Computed values

Np(HF2)F4 in C2/m, monoclinic
functional: r2SCAN+rVV10
average volume of neptunium atoms by Bader partitioning: 15.1 Å3
average volume of hydrogen atoms by Bader partitioning: 0.8 Å3
average volume of fluorine atoms by Bader partitioning: 15.0 Å3

Pb2(CO3)Br2 (lead carbonate bromide) in P4/mbm, tetragonal
functional: r2SCAN meta-GGA
average volume of lead atoms by Bader partitioning: 22.4 Å3
average volume of carbon atoms by Bader partitioning: 3.3 Å3
average volume of oxygen atoms by Bader partitioning: 13.8 Å3
average volume of bromine atoms by Bader partitioning: 35.3 Å3

Cs2Sc2Sb2S in I4/mmm, tetragonal
functional: r2SCAN+rVV10
average volume of cesium atoms by Bader partitioning: 41.1 Å3
average volume of scandium atoms by Bader partitioning: 12.1 Å3
average volume of antimony atoms by Bader partitioning: 50.5 Å3
average volume of sulfur atoms by Bader partitioning: 26.4 Å3

C16H12FeN6S4 in P21/c, monoclinic
functional: r2SCAN+rVV10
average volume of iron atoms by Bader partitioning: 9.4 Å3
average volume of carbon atoms by Bader partitioning: 10.7 Å3
average volume of nitrogen atoms by Bader partitioning: 17.5 Å3
average volume of hydrogen atoms by Bader partitioning: 5.4 Å3
average volume of sulfur atoms by Bader partitioning: 28.6 Å3

barium vanadate chloride apatite
functional: r2SCAN meta-GGA
average volume of barium atoms by Bader partitioning: 24.4 Å3
average volume of vanadium atoms by Bader partitioning: 7.6 Å3
average volume of oxygen atoms by Bader partitioning: 16.8 Å3
average volume of chlorine atoms by Bader partitioning: 29.8 Å3

CePt2Sn in P63/mmc
functional: r2SCAN meta-GGA
average volume of cerium atoms by Bader partitioning: 19.1 Å3
average volume of platinum atoms by Bader partitioning: 23.0 Å3
average volume of tin atoms by Bader partitioning: 19.8 Å3

scandium vanadium boride (ScVB4) in P6/mmm, hexagonal
functional: r2SCAN meta-GGA
average volume of scandium atoms by Bader partitioning: 9.2 Å3
average volume of vanadium atoms by Bader partitioning: 8.2 Å3
average volume of boron atoms by Bader partitioning: 8.8 Å3

silver indium tin selenide (AgInSnSe4) in Imma, orthorhombic
functional: r2SCAN+rVV10
average volume of silver atoms by Bader partitioning: 23.9 Å3
average volume of indium atoms by Bader partitioning: 16.7 Å3
average volume of tin atoms by Bader partitioning: 17.4 Å3
average volume of selenium atoms by Bader partitioning: 30.5 Å3

sodium platinum chloride (Na2PtCl6) in P21/c, monoclinic
functional: r2SCAN meta-GGA
average volume of sodium atoms by Bader partitioning: 9.8 Å3
average volume of platinum atoms by Bader partitioning: 14.3 Å3
average volume of chlorine atoms by Bader partitioning: 29.4 Å3

scandium hafnium nickel germanide (Sc2HfNi4Ge4) in Immm, orthorhombic
functional: r2SCAN meta-GGA
average volume of scandium atoms by Bader partitioning: 10.4 Å3
average volume of hafnium atoms by Bader partitioning: 14.6 Å3
average volume of nickel atoms by Bader partitioning: 13.4 Å3
average volume of germanium atoms by Bader partitioning: 18.4 Å3

TeO2 (tellurium(IV) oxide) in Fdd2, orthorhombic
functional: r2SCAN meta-GGA
average volume of tellurium atoms by Bader partitioning: 18.2 Å3
average volume of oxygen atoms by Bader partitioning: 14.8 Å3

Zr4CoCu3 in Pmm2
functional: r2SCAN meta-GGA
average volume of zirconium atoms by Bader partitioning: 15.7 Å3
average volume of cobalt atoms by Bader partitioning: 19.0 Å3
average volume of copper atoms by Bader partitioning: 18.8 Å3

NaLa(SO4)2·H2O in P3121, trigonal
functional: r2SCAN meta-GGA
average volume of sodium atoms by Bader partitioning: 9.0 Å3
average volume of lanthanum atoms by Bader partitioning: 17.5 Å3
average volume of hydrogen atoms by Bader partitioning: 2.1 Å3
average volume of sulfur atoms by Bader partitioning: 3.5 Å3
average volume of oxygen atoms by Bader partitioning: 16.1 Å3

intermetallic MoNi6Zn in P4/mmm, tetragonal
functional: r2SCAN meta-GGA
average volume of molybdenum atoms by Bader partitioning: 12.6 Å3
average volume of nickel atoms by Bader partitioning: 11.1 Å3
average volume of zinc atoms by Bader partitioning: 10.7 Å3

Mg3RuRh2Sn3 in P-62m
functional: r2SCAN meta-GGA
average volume of magnesium atoms by Bader partitioning: 5.9 Å3
average volume of ruthenium atoms by Bader partitioning: 22.2 Å3
average volume of rhodium atoms by Bader partitioning: 26.5 Å3
average volume of tin atoms by Bader partitioning: 22.7 Å3

intermetallic ZrAu4Al2 in Pnma, orthorhombic
functional: r2SCAN meta-GGA
average volume of zirconium atoms by Bader partitioning: 14.6 Å3
average volume of gold atoms by Bader partitioning: 24.4 Å3
average volume of aluminum atoms by Bader partitioning: 6.4 Å3